First-principles data

At the r2SCAN+rVV10 level, Ac2GeI2 [R-3m] shows a mean electron effective mass of 0.48 electron masses.
At the DFT (r2SCAN) level, AlCuHo [P-62m] shows a unscreened plasma energy of free electrons of 3.94 eV, a least unscreened plasma energy over polarisations of 3.57 eV, a lowest plasmon of 14.52 eV, a plasmonic quality −ε1/ε2 at 633 nm of 0.05, a sunlight absorbed by an opaque piece of 42 % and a daylight through a 10 nm film of 24 %.
At the DFT (r2SCAN) level, LiPdAu2O4 [C2/m] shows a mean interband ε2 from 800 to 2500 nm of 6.3.
According to DFT (r2SCAN), ZrTi2Ni2Pd2As4 [Pm] has a volume of 16.1 Å³ per atom.
At the DFT (r2SCAN) level, Rb3KHg2F9 [P-3m1] shows a mean Bader basin volume (Rb) of 28.5 Å³, a mean Bader basin volume (K) of 17.0 Å³, a mean Bader basin volume (Hg) of 16.4 Å³ and a mean Bader basin volume (F) of 17.1 Å³.
At the DFT (r2SCAN) level, InMnO6Tl2 [P1] shows an elastic constant (C24) of 20.0 GPa, an elastic constant (C25) of -11.5 GPa, an elastic constant (C26) of 9.8 GPa, an elastic constant (C34) of 14.5 GPa, an elastic constant (C35) of -5.8 GPa and an elastic constant (C36) of -0.7 GPa.
According to r2SCAN shifted to the HSE06 gap, B2CaO6Pb [R-3] has a refractive index at long wavelengths of 1.87, an electronic permittivity of 3.50, a refractive index at 589 nm of 1.92, a birefringence at long wavelengths of 0.133, a birefringence at 589 nm of 0.154 and a Abbe number of 24.
According to DFT (r2SCAN), F9K3Li2Ru [P-3m1] has a mean Bader basin volume (K) of 18.0 Å³, a mean Bader basin volume (Li) of 3.1 Å³, a mean Bader basin volume (Ru) of 10.3 Å³ and a mean Bader basin volume (F) of 14.5 Å³.
At the r2SCAN+rVV10 level, BaSn6Bi2 [C2/m] shows a mean Bader charge (Ba) of 1.22 e, a mean Bader charge (Sn) of -0.12 e and a mean Bader charge (Bi) of -0.26 e.
At the hybrid DFT (HSE06) level, Rb2Ag2SeS [Amm2] shows a calculated least direct gap of 2.69 eV and a calculated band gap with spin-orbit coupling of 2.59 eV.
At the r2SCAN+rVV10 level, C12H16MoO6S4 [P-1] shows a volume of 10.2 Å³ per atom.
According to r2SCAN+U shifted to the HSE06 gap, Nd5Co2O12 [P1] has a refractive index at long wavelengths of 2.40, an electronic permittivity of 5.74, a refractive index at 589 nm of 2.78, a birefringence at long wavelengths of 0.238, a birefringence at 589 nm of 0.906 and an onset of direct absorption at 1 per μm of 1.86 eV.
According to DFT (r2SCAN), the 119Sn Mössbauer spectrum of Ca2Ir2Sn3Zn [Cm] has a mean isomer shift against CaSnO3 or SnO2 of 1.75 mm/s.
At the DFT (r2SCAN) level, AlLi2O4Tl [I-42m] shows a mean electron effective mass of 0.36 electron masses.
According to DFT (r2SCAN), the 155Gd Mössbauer spectrum of Gd2Co3Ge5 [C2/c] has an isomer shift against a source in SmPd3 (Gd) of 0.59 mm/s, a quadrupole coupling (Gd) of -1.33 mm/s, a field gradient Vzz (Gd) of -3.03 ×10²¹ V/m² and a field gradient's asymmetry (Gd) of 0.64.
At the r2SCAN+rVV10 level, C3H4N4O [P2_1/c] shows an electron density of states mass of 1.6 m_e, an effective density of conduction states at 300 K of 5e+19 per cm³, a distance to the next conduction band of 0.05 eV, a hole mass of 7.0 m_e, a hole density of states mass of 8.0 m_e and an effective density of valence states at 300 K of 5.7e+20 per cm³.
According to DFT (r2SCAN), AuCuS [Cmcm] has a quadrupole coupling size (S) of 8.16 MHz and a highest NQR line (S) of 4.29 MHz.
According to hybrid DFT (HSE06), Ni6O24P7 [P2_1/m] has a sizes of the largest moments within atomic spheres (Ni) of 1.82 μB and a sizes of the largest moments within atomic spheres (O) of 0.16 μB.
At the r2SCAN+rVV10 level, InTiTe2 [P-3m1] shows a net magnetic moment of 0.20 μB per atom.
At the r2SCAN+rVV10 level, C9H14CdKN3O10 [P-1] shows a nearest neighbours (O–H) of 0.97 Å, a nearest neighbours (C–H) of 1.09 Å, a nearest neighbours (C–O) of 1.22 Å, a nearest neighbours (C–N) of 1.35 Å, a nearest neighbours (Cd–N) of 2.23 Å and a nearest neighbours (K–O) of 2.60 Å.
At the DFT (r2SCAN) level, Sr2NiZn6Ga [R-3m] shows a width of hyperbolic range of 0.00 eV and a mean interband ε2 from 800 to 2500 nm of 44.
According to DFT (r2SCAN), YMn6Ga2Sn4 [P6/mmm] has a mean Bader charge (Y) of 1.61 e, a mean Bader charge (Mn) of 0.27 e, a mean Bader charge (Ga) of -0.78 e and a mean Bader charge (Sn) of -0.42 e.
At the r2SCAN+rVV10 level, Cs2Sn3I8 [C2/m] shows a nearest neighbours (Sn–I) of 3.08 Å and a nearest neighbours (Cs–I) of 3.76 Å.
According to DFT (r2SCAN), Ca6In5Zn [Cmmm] has a colour CIELAB (L*) of 80, a colour CIELAB (a*) of 7, a colour CIELAB (b*) of 0.00 and a colour CIELAB (C*) of 7.
According to DFT (r2SCAN), AgPtSc2 [P4/mmm] has a mean Bader charge (Sc) of 1.62 e, a mean Bader charge (Pt) of -1.92 e and a mean Bader charge (Ag) of -1.32 e.
At the DFT (r2SCAN) level, AlCrV2 [P4/mmm] (remark: With all its spins parallel, the crystal lies 38 meV per spin above this order in r2SCAN, which is far less than in the model. So its spins don't follow the model, and none of these values can be relied on) shows a mean spins with what they induce (V) of 1.72 μB and a mean spins with what they induce (Cr) of 1.43 μB.
According to DFT (r2SCAN), Zr4In2CP [P-3m1] has a plasma frequency of 2.98 eV, a rms Fermi velocity of 3.74 ×10⁵ m/s, a resistivity times mean free path of 23.9 ×10⁻¹⁶ Ω m², a lowest plasma frequency of 2.01 eV, a highest plasma frequency of 3.36 eV and a resistivity times mean free path along best axis of 18.9 ×10⁻¹⁶ Ω m².
According to DFT (r2SCAN), S4SrY3 [Cmmm] has a calculated band gap of 0.00 eV.
According to DFT (r2SCAN), NiPd8V2 [C2/m] has a states at the Fermi level per eV per atom of its element (V 3d) of 1.24, a states at the Fermi level per eV per atom of its element (Ni 3d) of 0.82 and a states at the Fermi level per eV per atom of its element (Pd 4d) of 0.36.
At the DFT (r2SCAN) level, Fe2IrSi [Immm] shows a magnetisation of 1.30 T and a spin polarisation at Fermi level of -26 %.
At the DFT (r2SCAN) level, ordered K2Se0.5S0.5 [R-3m] shows a r2SCAN gap without the coupling of 2.62 eV.
According to DFT (r2SCAN), Mg2Pd5Si2Sn [P4/mbm] has a unscreened plasma energy of free electrons of 3.93 eV, a least unscreened plasma energy over polarisations of 3.46 eV, a lowest plasmon of 17.38 eV, a plasmonic quality −ε1/ε2 at 633 nm of 0.62, a sunlight absorbed by an opaque piece of 36 % and a daylight through a 10 nm film of 33 %.